First-principles data

Within r²SCAN, CaLaCuS3 (Pnma) is found to have an electric field gradient Vzz at Ca of 1.43 ×10²¹ V/m², an electric field gradient asymmetry η at the calcium nucleus of 0.45, a magnitude of e²qQ/h at the Ca site of 1.41 MHz, a max. NQR freq. (Ca) of 0.297 MHz, an electric field gradient Vzz at La of -6.20 ×10²¹ V/m² and an electric field gradient asymmetry η at the lanthanum nucleus of 0.11.

Within r²SCAN, Sc4Rh2PdIn (R-3m) is found to have an electric field gradient Vzz at Pd of 1.95 ×10²¹ V/m², an electric field gradient asymmetry η at the palladium nucleus of 0.00, a magnitude of e²qQ/h at the Pd site of 31.1 MHz, a max. NQR freq. (Pd) of 9.33 MHz, an electric field gradient Vzz at In of -0.51 ×10²¹ V/m² and an electric field gradient asymmetry η at the indium nucleus of 0.00.